## triclinic Zr7N8 (P-1)
DFT (r2SCAN) results
net spin moment: 0.00 μ_B/atom

## monoclinic Rh3Ir2 (P21/m)
DFT (r2SCAN) results
net spin moment: 0.00 μ_B/atom

## β-strontium orthosilicate (P21/c)
DFT (r2SCAN) results
net spin moment: 0.00 μ_B/atom

## monoclinic SrP3 (C2/m)
r²SCAN+rVV10 results
net spin moment: 0.00 μ_B/atom

## hexagonal Ni2HfSb (P63/mmc)
DFT (r2SCAN) results
net spin moment: 0.00 μ_B/atom

## zinc silicate-II
DFT (r2SCAN) results
net spin moment: 0.00 μ_B/atom

## orthorhombic ZrIrGe (Pnma)
DFT (r2SCAN) results
net spin moment: 0.00 μ_B/atom

## tetragonal La8Ge5S (I-4)
DFT (r2SCAN) results
remark: the magnetic order is undecided
net spin moment: 0.12 μ_B/atom

## orthorhombic YCoSi2 (Cmcm)
DFT (r2SCAN) results
net spin moment: 0.00 μ_B/atom

## hexagonal Zr5CuBi3 (P63/mcm)
r²SCAN+rVV10 results
net spin moment: 0.00 μ_B/atom

## L12 YAl3 (Pm-3m)
DFT (r2SCAN) results
net spin moment: 0.00 μ_B/atom

## orthorhombic La3Ga2Al9 (Immm)
DFT (r2SCAN) results
net spin moment: 0.00 μ_B/atom